Task: estimate the r²SCAN+SOC result for a Cl dopant on a P site (next to 3 Ta and 3 W) in hexagonal tantalum tungsten molybdenum phosphide TaW<sub>2</sub>MoP<sub>4</sub> in P-6m2 (sublattice concentration 1/16).
Answer: average DOS within approximately ±0.4 eV of the Fermi level 0.436 states/eV per atom

Q: What does DFT-LDA give for a Cu dopant on a Ni site in orthorhombic intermetallic Zr<sub>3</sub>Ni in Cmcm (sublattice concentration 1/6)?
A: The average DOS within approximately ±0.4 eV of the Fermi level is 1.117 states/eV per atom.

Q: What does r²SCAN+SOC give for a neutral Sn vacancy in Y3PtGa3Sn2 in P31m (27-atom cell)?
A: The average DOS within approximately ±0.4 eV of the Fermi level is 0.425 states/eV per atom.

Q: What does GGA-PBEsol give for Zr3NbAl2C2 in P3m1?
A: The average DOS within approximately ±0.4 eV of the Fermi level is 0.408 states/eV per atom.

Task: estimate the GGA-PBEsol result for a Fe dopant on a Co site (site 1 of 2) in monoclinic calcium cobalt oxide Ca<sub>2</sub>Co<sub>3</sub>O<sub>8</sub> in C2/m (sublattice concentration 1/6).
Answer: average DOS within approximately ±0.4 eV of the Fermi level 0.502 states/eV per atom, near-E<sub>F</sub> spin polarization -69.08 %, total spin moment per cell 7 μB and maximum local spin moment 1.907 μB

Q: What does HSE give for a neutral La-on-Sr antisite defect (next to 1 La, 12 Pt and 3 Sr) in monoclinic intermetallic Sr<sub>3</sub>LaPt<sub>8</sub> in Cm (36-atom supercell)?
A: The average DOS within approximately ±0.4 eV of the Fermi level is 0.518 states/eV per atom.

Q: What does optB88-vdW give for Pd3Ag2Al in C2/m?
A: The average DOS within approximately ±0.4 eV of the Fermi level is 0.266 states/eV per atom.

Task: estimate the r²SCAN+SOC result for a Cl dopant on a S site (site 4 of 8) in trigonal tantalum niobium tungsten sulfide Ta<sub>2</sub>NbWS<sub>8</sub> in P3m1 (sublattice concentration 1/32) (remark: doubtful: the cells may differ in a second way, such as a distortion that only some of them made, so their differences needn't come from the stated change).
Answer: average DOS within approximately ±0.4 eV of the Fermi level 0.419 states/eV per atom

Task: estimate the r²SCAN+rVV10 result for a neutral Pt vacancy (next to 8 Pt and 4 V) in VPt6Pd in P4/mmm (32-atom cell).
Answer: average DOS within approximately ±0.4 eV of the Fermi level 0.945 states/eV per atom

Task: estimate the AM05 result for a Zn dopant on an Au site in rhombohedral palladium gold bismuth antimonide Pd<sub>3</sub>AuBi<sub>6</sub>Sb<sub>2</sub> in R-3 (sublattice concentration 1/4).
Answer: average DOS within approximately ±0.4 eV of the Fermi level 0.464 states/eV per atom

Task: estimate the r²SCAN+SOC result for a neutral Mg-on-Sn antisite in MgYSn2 in P4/mmm (32-atom cell).
Answer: average DOS within approximately ±0.4 eV of the Fermi level 0.445 states/eV per atom

Q: What does LAK give for a neutral missing Yb atom in tetragonal ytterbium ruthenium germanide YbRu<sub>2</sub>Ge<sub>2</sub> in I4/mmm (25-atom supercell)?
A: The average DOS within approximately ±0.4 eV of the Fermi level is 0.502 states/eV per atom.

Task: estimate the HSE result for a neutral Pt self-interstitial in orthorhombic platinum boride Pt<sub>2</sub>B in Fddd (24-atom supercell).
Answer: average DOS within approximately ±0.4 eV of the Fermi level 0.279 states/eV per atom

Q: What does GGA-PBEsol give for a neutral Ne interstitial in tetragonal ordered Ba<sub>0.75</sub>Ca<sub>0.25</sub> in P4/mmm (32-atom supercell)?
A: The average DOS within approximately ±0.4 eV of the Fermi level is 1.467 states/eV per atom.

Q: What does HSE give for LaAu4ZnAl2 in R-3m?
A: The average DOS within approximately ±0.4 eV of the Fermi level is 0.336 states/eV per atom.

Task: estimate the optB88-vdW result for a neutral Sn-on-Pt antisite defect (site 3 of 4) in tetragonal intermetallic Pt<sub>9</sub>Sn<sub>2</sub>Bi in P4/mmm (24-atom supercell).
Answer: average DOS within approximately ±0.4 eV of the Fermi level 0.634 states/eV per atom

Task: estimate the rev-vdW-DF2 result for a Ba dopant on a Sr site in monoclinic intermetallic Sr<sub>2</sub>Pd<sub>3</sub> in C2/c (sublattice concentration 1/12).
Answer: average DOS within approximately ±0.4 eV of the Fermi level 0.341 states/eV per atom

Q: What does HSE12s+SOC give for orthorhombic tantalum molybdenum tungsten boride TaMoW<sub>2</sub>B<sub>2</sub> in Cmmm?
A: The average DOS within approximately ±0.4 eV of the Fermi level is 0.321 states/eV per atom.

Task: estimate the r²SCAN+rVV10 result for a neutral Ni vacancy (site 2 of 5) in VNi14Ge in P4/mmm (32-atom cell) (remark: doubtful).
Answer: average DOS within approximately ±0.4 eV of the Fermi level 0.947 states/eV per atom, near-E<sub>F</sub> spin polarization -60.38 %, total spin moment per cell 12.32 μB and maximum local spin moment 0.922 μB

Task: estimate the HSE result for a Zr dopant on a Ti site (3-fold site) in hexagonal C2 Mo1 Si1 Ti2 in P6<sub>3</sub>mc (sublattice concentration 1/16).
Answer: average DOS within approximately ±0.4 eV of the Fermi level 0.252 states/eV per atom

Q: What does r²SCAN+rVV10 give for a Cu dopant on a Ga site in monoclinic barium gallium silicide Ba<sub>3</sub>Ga<sub>2</sub>Si<sub>4</sub> in C2/m (sublattice concentration 1/6)?
A: The average DOS within approximately ±0.4 eV of the Fermi level is 0.387 states/eV per atom.

Task: estimate the HISS result for a neutral Nb-on-Ta antisite defect in tetragonal intermetallic TaNbRu<sub>5</sub>Co in P4/mmm (32-atom supercell).
Answer: average DOS within approximately ±0.4 eV of the Fermi level 0.794 states/eV per atom

Task: estimate the r²SCAN+rVV10 result for a neutral O self-interstitial in 6H-BaFeO<sub>3</sub> in P6<sub>3</sub>/mmc (30-atom supercell).
Answer: average DOS within approximately ±0.4 eV of the Fermi level 0.225 states/eV per atom, near-E<sub>F</sub> spin polarization -85.74 %, total spin moment per cell 20 μB and maximum local spin moment 3.752 μB

Task: estimate the DFT-LDA result for a Hf dopant on a Zr site in hexagonal zirconium iron silicide Zr<sub>2</sub>Fe<sub>3</sub>Si in P6<sub>3</sub>/mmc (25% Hf doping).
Answer: average DOS within approximately ±0.4 eV of the Fermi level 0.784 states/eV per atom, near-E<sub>F</sub> spin polarization -17.87 %, total spin moment per cell 7.364 μB and maximum local spin moment 1.414 μB

Q: What does MVS give for MnFe3N4 in I-42m?
A: The average DOS within approximately ±0.4 eV of the Fermi level is 0.801 states/eV per atom.

Q: What does r²SCAN+SOC give for monoclinic As8 P3 Sb1 Ta6 in Cm (intermediate pair configuration)?
A: The average DOS within approximately ±0.4 eV of the Fermi level is 0.132 states/eV per atom.

Q: What does r²SCAN+D3(BJ)-ATM give for Au substituting for Al in B2 IrAl in Pm-3m (1 in 16)?
A: The average DOS within approximately ±0.4 eV of the Fermi level is 0.171 states/eV per atom.

Task: estimate the GGA-PBEsol result for a Sc dopant on a Ti site in rhombohedral tantalum titanium carbide Ta<sub>5</sub>Ti<sub>2</sub>C<sub>7</sub> in R-3m (16.7% Sc doping).
Answer: average DOS within approximately ±0.4 eV of the Fermi level 0.281 states/eV per atom

Q: What does SOGGA11 give for BaGa in I4/mmm?
A: The average DOS within approximately ±0.4 eV of the Fermi level is 0.742 states/eV per atom.

Task: estimate the HSE03 result for a neutral B interstitial in WRh7 in Fm-3m (32-atom cell).
Answer: average DOS within approximately ±0.4 eV of the Fermi level 0.786 states/eV per atom

Q: What does GGA-PBEsol give for a neutral missing vanadium atom (site 1 of 2) in orthorhombic tungsten vanadium iridium oxide WV<sub>2</sub>IrO<sub>8</sub> in Imm2 (36-atom supercell)?
A: The average DOS within approximately ±0.4 eV of the Fermi level is 0.395 states/eV per atom, the near-E<sub>F</sub> spin polarization is 14.98 %, the total spin moment per cell is 0.773 μB and the maximum local spin moment is 0.406 μB.

Q: What does HSE give for a neutral Ru vacancy in MgRu2Sn2 in P4/mbm (30-atom cell)?
A: The average DOS within approximately ±0.4 eV of the Fermi level is 0.275 states/eV per atom.